formula	symmetry	system	theory	remark	E_f [eV]
ScPdAuZn	F-43m	neutral Pd-on-Zn antisite, 32-atom cell, from the pure elements	DFT-LDA	doubtful: it includes the strain energy of another functional's geometry	0.0
Ga₃Al₃N₅P	#8	neutral Al on the Ga site (Al_{Ga}) (site 1 of 3), 36-atom cell, μi = μi(pure element)	DFT (PBEsol)	-	-1.3
In₂Ga₃As₄Sb	#119	neutral Ga on the In site (Ga_{In}), 30-atom cell, μi = μi(pure element)	PET-OMAD-S (machine-learned potential)	-	-0.2
Cd3S2Se	Immm	neutral Cd vacancy (site 2 of 2), 30-atom cell, from the pure elements	vdW-DF2	doubtful: it includes the strain energy of another functional's geometry	1.8
TiAgAl₃	#160	neutral native Al interstitial (Alᵢ), 35-atom cell, μi = μi(pure element)	MS-B86bl	doubtful: it includes the strain energy of another functional's geometry	2.8
MgZn3Sn2O8	Imm2	neutral Zn vacancy (6-fold site), 28-atom cell, from the pure elements	DFT (PBEsol)	-	5.4
TiTa3Nb2C3	P3m1	neutral Nb-on-Ta antisite (site 3 of 3), 36-atom cell, from the pure elements	DFT-LDA	doubtful: it includes the strain energy of another functional's geometry	0.1
FePd₆Al	#123	neutral Fe vacancy (V_{Fe}), 32-atom cell, μi = μi(pure element)	DFT (PBEsol)	-	1.7
W₃Mo₄	#139	neutral Mo vacancy (V_{Mo}) (site 1 of 2), 35-atom simulation cell, Mo-rich chemical potentials	DFT (PBEsol)	-	3.3
Cd2Hg2Se3Te	P1	neutral Se vacancy (site 3 of 3), 32-atom cell, from the pure elements	DFT-LDA	doubtful: it includes the strain energy of another functional's geometry	1.9
Ga₅AlNP₅	#6	neutral N on the P site (N_{P}) (site 2 of 5), 24-atom cell, μi = μi(pure element)	r2SCAN meta-GGA	-	0.6
Ta2V3Co	R-3m	neutral N interstitial, 24-atom cell, from the pure elements	LAK	doubtful: it includes the strain energy of another functional's geometry	-0.3